compound & symmetry & system & method & remark & result \\
\hline
MgZnSe2 & P-4m2 & Li on Mg's site, an ordered alloy & DD-RSH-CAM & this method missed its lab check & highest stable charge 1 e; lowest stable charge -1 e \\
sapphire (Al$_{2}$O$_{3}$) & - & lanthanum–oxygen defect pair ($\mathrm{La_{Al}}$–$\mathrm{O_{i}}$), charge +1, spin 1/2, about C1 symmetry, nucleus: O with 4 Al at 1.86 to 2.02 Å, 2.34 Å from the atom with the most spin & DFT-HSE06 & - & net p spin on the atom (in its PAW sphere) 0.079 electrons \\
HfSiO4 & I41/amd & F on O's site next to a vacancy of O, charge 0, spin 1/2, about Cs symmetry, nucleus: Si with 2 O at 1.69 Å, with the most spin & DD-PBE0 on HSE06 geometries & this charge is never the stable one & net spin on the atom (in its Voronoi cell) 0.414 electrons \\
4H-SiC & P63mc & Al on Si's site next to interstitial O, 4H polytype, charge +1, Cs symmetry, local vibrational mode: the 3rd highest of 4, mainly a stretch of Si-O, in a phonon gap & DFT-r2SCAN & - & angle of the motion from the c axis (for the defect's O) 19 degrees \\
monoclinic HfO$_{2}$ & #14 & lanthanum–zirconium defect pair ($\mathrm{La_{Hf}}$–$\mathrm{Zr_{Hf}}$), charge +1, spin 1, about C1 symmetry, nucleus: O with 1 Zr at 2.05 Å, 1 Hf at 2.22 Å, 1 O at 2.29 Å and 1 La at 2.34 Å, with the most spin & r2SCAN on HSE06 geometries & in a test radical the isotropic part was over 25% off the all-electron value & isotropic ¹⁷O hyperfine coupling a -39.8 MHz; axial ¹⁷O hyperfine coupling b (A∥ = a + 2b) -36.1 MHz \\
pristine Ru(0001) slab & - & band of the symmetric Ru-O stretch of O bonded to three Ru (one mode per cell) at the reacting site after the step OMe* → O* + CH3* (earlier: OMe is adsorbed alone), cell area 1.0 nm² & r2SCAN+rVV10 & not checked against measurements; the product may have lower forms & infrared intensity (per cell, field normal to the surface) 3.3 km/mol \\
hydroxylated α-cristobalite SiO$_{2}$(101) (single silanols, 4.9 OH/nm²) & - & band of the Si-O stretch of O bonded to Hf and Si (mixed with the Hf-O stretch of O bonded to Hf and Si; one mode per cell) at the reacting site before the step O-Hf(OMe)3* + H2S → O-Hf(OMe)2(SH)* + MeOH (earlier: Hf(OMe)4 monomer binds at O-H and loses OMe as MeOH), cell area 1.6 nm² & DFT-PBEsol & not checked against measurements & infrared intensity (per cell, field normal to the surface) 460 km/mol \\
rhombohedral LaAlO3 & R-3c & N on O's site, in the growth that favours it most, with chemical potentials relative to the elements of -1.03 eV for N and -4.43 eV for O & r2SCAN with HSE06 band edges & not checked against measurements & formation energy with Fermi level at valence band top (charge +3) -1.39 eV; formation energy with Fermi level at valence band top (charge +2) -0.25 eV; formation energy with Fermi level at valence band top (charge +1) 0.79 eV; formation energy with Fermi level at valence band top (charge 0) 2.19 eV; formation energy with Fermi level at valence band top (charge -1) 4.24 eV; formation energy with Fermi level in mid gap 1.58 eV \\
clean Mo(110) + 4.8 S/nm² & - & recoil ejection of S from the surface, momentum imparted along the outward normal to the topmost atom, S, held to the surface by 3 S-Mo bonds, 0.84 nm² surface cell at 0 K & r2SCAN molecular dynamics & not checked against measurements & outward kinetic energy left to the S once it has escaped (estimated after a recoil of 6.297 eV) 0.17 eV; outward kinetic energy left to the S once it has escaped (estimated after a recoil of 8.494 eV) 2.48 eV \\
titanium at the coincidence-lattice interface between the (111) face of Ir and the (001) face of TiN & - & area per solute 1.02 nm², supercell with 16:11 surface cells, rotation angle 4.3°, in-plane strains in TiN of 3.6% and 0.3% & DFT-PBEsol & not checked against measurements; an idealized interface, with no sites tried inside the TiN & segregation energy from a substitutional site in bulk Ir (negative if bound) (most stable site) -0.25 eV \\
amorphous phase of In-Ga-Zn-O with 3:2:1 cation stoichiometry & - & Zn atom (bonded to 4 O; 2.87 Å from the defect) at an O vacancy (charge +2; the missing O was bonded to 2 In and 1 Ga; nearest metals Ga at 2.3 Å, In at 2.5 Å, In at 2.6 Å, Zn at 2.9 Å and In at 3.1 Å) & LAK on r2SCAN geometries & such values missed their lab check; a learned potential made the glass; the sign means little, as η is near 1 & quadrupole coupling C_Q of ⁶⁷Zn -9.4 MHz \\
monoclinic ZrO$_{2}$ & - & carbon–lanthanum defect pair ($\mathrm{C_{O}}$–$\mathrm{La_{Zr}}$), defect charge -1, O site with CN = 4, C1 point symmetry & RPBE at r2SCAN's lattice & - & bond length C-O (at the defect) 1.538 Å \\
wurtzite AlN & P63mc & Mg on Al's site next to Zr on Al's site, in its lowest form at each charge & DFT-r2SCAN & not checked against measurements & lowest principal value of the elastic dipole (positive if it expands the crystal) (charge -1, Fermi level at the valence band top) 5.0 eV; middle principal value of the elastic dipole (positive if it expands the crystal) (charge -1, Fermi level at the valence band top) 25.9 eV; highest principal value of the elastic dipole (positive if it expands the crystal) (charge -1, Fermi level at the valence band top) 27.5 eV \\
amorphous In-Ga oxide (In:Ga = 2:1) & - & O atom (bonded to 4 In; 3.71 Å from the defect) at interstitial H (charge -1; as a hydroxyl; nearest metals Ga at 2.3 Å, In at 2.4 Å, In at 2.5 Å, In at 2.7 Å and In at 2.8 Å) & LAK on r2SCAN geometries & such values missed their lab check; a learned potential made the glass; it may ionize in a larger cell; metals trap two of the electrons, and in HSE06 such forms are almost never as stable as charge +1 & quadrupole coupling C_Q of ¹⁷O 1.55 MHz \\
zinc-blende InP & F-43m & S on P's site next to a vacancy of In, charge -2, atom: P with 3 In at 2.52 to 2.53 Å, 2.2 Å from the defect & DFT-r2SCAN & - & Bader charge of P (ground state) -0.66 e; change in the Bader charge of P (from the perfect crystal) 0.16 e \\
amorphous SiOₓ with x = 1.75 (modelled as Si40O70) & - & one NH3 molecule, at one cell's lowest site, centred 2.49 Å from the nearest atom of the undisturbed glass, closest contact H to O 2.21 Å & PBE0-D3(BJ) on r2SCAN+rVV10 geometries & not checked against measurements; the glass is a bond-switching model & solution energy (from the free gas, negative if bound) -0.65 eV \\
slab of Si(110) whose top-layer atoms are each capped with one H & - & etch step (*Si)(*SiH)2SiH + H2O(g) + NH3(g) → (*Si)(*SiH)2Si(OH) + H2(g) + NH3(g) (H2O replacing H, with NH3 as the proton's relay), 1.25 nm² surface cell & HSE06-D3(BJ)//r2SCAN+rVV10 with a CCSD(T) cluster correction & r2SCAN+rVV10 missed its lab check on barriers & activation barrier (from the adsorbed state) 1.26 eV; transition-state energy (relative to the separated reactants) 0.75 eV; reverse barrier (from an intermediate) 1.55 eV \\
transition state of the gas-phase protolysis SiH(CH3)3 + CH3C(O)OH → SiH(CH3)2(OC(CH3)(O)) + CH4 & - & on the singlet surface & ωB97X-D3(BJ) & - & magnitude of the imaginary frequency 1246 cm-1; total Hirshfeld charge on the first reactant's atoms 0.04 e \\
Ga_Si near the SiO$_{2}$/Al$_{0.25}$Ga$_{0.75}$N polar-face interfaces & - & amorphous SiO$_{2}$ on Al$_{0.25}$Ga$_{0.75}$N(000-1) (N face), interface no. 2, 5.8 Å from the interface into the SiO$_{2}$, site with 4 O nearest neighbours & TASK & one site in one model; one charge is only metastable; includes a wider rearrangement of the stack; involves a charge at which the stack's own anions bond to each other; not converged with the cell's size; the same calculation in HSE06 missed its lab check & transition level above valence band of Al0.25Ga0.75N (+2/+1) -0.20 eV; transition level above valence band of Al0.25Ga0.75N (+2/0) -0.11 eV \\
amorphous Ga-Zn mixed oxide with a molar Ga-to-Zn ratio of 1:1 & - & O atom (bonded to 2 Ga and 1 Zn at 1.84 to 1.97 Å) (the lower in coupling of 2 such), pristine, quenched model 3 & DFT-r2SCAN & such values missed their lab check; a learned potential made the glass & quadrupole coupling C_Q of ¹⁷O 5.98 MHz; field-gradient asymmetry η 0.32 \\
unsupported (10-10)-oriented slab of 4 cation layers from the P-3m1 hexagonal polymorph of La$_{2}$O$_{3}$ & - & 2 H$_{2}$O adsorbed per side per 48 Å², (2×1) surface unit cell, indices of the 3.9 × 3.9 × 6.1 Å bulk cell & one-shot HSE06 on r2SCAN+rVV10 orbitals and geometries & not checked against measurements; sensitive to the arrangement of H; the k-mesh can miss a band edge & ionisation energy (face with the higher vacuum level) 6.30 eV; ionisation energy (face with the lower vacuum level) 6.07 eV; electron affinity (face with the higher vacuum level) 0.95 eV; electron affinity (face with the lower vacuum level) 0.73 eV; calculated band gap (counting any surface states) 5.35 eV \\
an O vacancy with added Cl near the interface of nitrided SiO2 on the polar faces of 4H-SiC & - & 0.9 Å into the amorphous SiO2 from interface 1, the Si face, (0001), of 4H-SiC against nitrided SiO2 & DFT-HSE06 & one site in one model & net spin moment (charge state +1) 0.00 μB; length of the Cl atom's shortest bond, to Si (charge state +1) 2.183 Å; intrinsic atomic orbital (IAO) charge of the Cl atom (charge state +1) -0.11 e \\
Ir_i in amorphous ZrO$_{2}$ & - & q = -1 e, Fermi level in mid-gap, arithmetic mean over the global-minimum sites of the cells & r2SCAN+rVV10 on r2SCAN geometries & not checked against measurements; a learned potential made the glass & solution energy (against bulk Ir) 3.66 eV; solution energy (against a free Ir atom) -3.92 eV \\
solid Gd(C2H12B2N)3(thf) (C2H12B2N has SMILES [BH3-][N+]([BH3-])(C)C) & - & molecular crystal, space group Pca21, 8 formula units per primitive cell, an ordered model of a disordered crystal & rev-vdW-DF2 & this method missed its lab check on differences between like compounds; this functional's sublimation energies depend on the pseudopotentials & static sublimation energy (no vibrations) 142.0 kJ/mol; sublimation enthalpy at 298 K (estimated as the static energy minus 2RT) 137.0 kJ/mol; energy to separate the crystal into unrelaxed molecules 147.8 kJ/mol; energy change of a free molecule on relaxing from its shape in the crystal -5.8 kJ/mol \\
tetragonal Nb$_{4}$N$_{3}$ & #139 & silicon in an interstitial position ($\mathrm{Si_{i}}$) & RPBE on r2SCAN geometries & not checked against measurements & solution energy (against bulk Si) 2.94 eV \\
gas-phase protolysis NbH3Cp2 + HI → NbH3CpI + CpH & - & - & r2SCAN-D4//ωB97X-D3(BJ) & the same calculation in ωB97M-V missed its lab check on transition metals' reaction enthalpies & reaction enthalpy at 298 K 81.8 kJ/mol \\
Cl occupying the oxygen site in a-InGaZnO$_{4}$ cooled from the melt at 3 K/ps & - & - & DFT-HSE06 & a learned potential made the glass; not checked against measurements; a lower hop is often missed; one hop doesn't show how mobile it is; the sites that gave a value needn't be typical & standard deviation over sites of the lowest single-hop barrier (charge +1, Cl moves to another place) 0.83 eV \\
wurtzite GaN & - & beryllium–manganese defect pair ($\mathrm{Be_{Ga}}$–$\mathrm{Mn_{Ga}}$), charge +1, spin 1, about Cs symmetry, nucleus: Ga with 4 N at 1.92 to 2.04 Å, 3.19 Å from the atom with the most spin, mean of 2 alike & PBEsol on HSE06 geometries & the isotropic part lacks core polarization & isotropic ⁶⁹Ga hyperfine coupling a 32.9 MHz; axial ⁶⁹Ga hyperfine coupling b (A∥ = a + 2b) 2.97 MHz \\
bilayer of GaSe-type GaInTe2 (Te-Ga-In-Te from the bottom) in AbbA BccB stacking & - & site order: bottom to top, uppercase = anion & rev-vdW-DF2 with spin-orbit coupling & not checked against measurements & valence band maximum relative to the vacuum above (at 0.12 of the way from Γ to K) -5.126 eV; share of the valence band maximum on layer 1 from the bottom 38 %; share of the valence band maximum on layer 2 from the bottom 62 %; conduction band minimum relative to the vacuum above (at Γ) -4.467 eV; share of the conduction band minimum on layer 1 from the bottom 53 %; share of the conduction band minimum on layer 2 from the bottom 47 % \\
pristine Al(111) slab & - & band of the skeletal bend at C bonded to three C and Ru (the lower in wavenumber of 2 such; 2 modes per cell) at the reacting site after the step Ru(dmbd)(CO)3 → Ru(dmbd)(CO)2* + CO* (dmbd = 2,3-dimethylbutadiene), cell area 1.1 nm² & r2SCAN+rVV10 & not checked against measurements; the product may have lower forms & infrared intensity (per cell, field normal to the surface) 1.4 km/mol \\
HfAl$_{2}$O$_{5}$ in the amorphous state & - & one N2 molecule, static structure, most stable location in one simulation box, center-to-nearest-atom distance in undisturbed glass: 0.98 Å, shortest contact: N···Hf 2.36 Å & r2SCAN+rVV10 & a learned potential made the glass; bonds of the glass change; for the intact gas, which may also react with the glass & harmonic wavenumber of the guest with the glass held still (highest mode) 2470 cm-1; harmonic wavenumber of the guest with the glass held still (2nd highest mode) 360 cm-1; harmonic wavenumber of the guest with the glass held still (3rd highest mode) 310 cm-1; harmonic wavenumber of the guest with the glass held still (4th highest mode) 240 cm-1; harmonic wavenumber of the guest with the glass held still (5th highest mode) 210 cm-1; harmonic wavenumber of the guest with the glass held still (6th highest mode) 160 cm-1 \\
substitutional N_Si near the interface of HfO$_{2}$ with an Si(001) substrate & - & d = 2.1 Å into Si, interface 1: upper Si(001)/HfO$_{2}$ & TASK & one site in one model; includes a wider rearrangement of the stack; its depth differs with its charge; the same calculation in HSE06 missed its lab check & transition level above valence band of Si (+1/0) 0.13 eV \\